Simulation summary

[r2SCAN+rVV10] amorphous Si0.65Y0.35O1.111N0.476 (remark: a learned potential made the glass): density (d) = 3.685 g/cm³, modulus of elasticity in tension = 113 GPa, average coordination number of the cations = 4.83, bond length averaged over all bonds = 1.987 angstrom, formation energy E_f = -2.67 eV per atom
[r2SCAN+rVV10] amorphous 60ZnO-23GeO2-17HfO2 (mol%) (remark: a learned potential made the glass): density (d) = 6.165 g/cm³, modulus of elasticity in tension = 103 GPa, average coordination number of the cations = 4.65, bond length averaged over all bonds = 1.968 angstrom, formation energy E_f = -2.08 eV per atom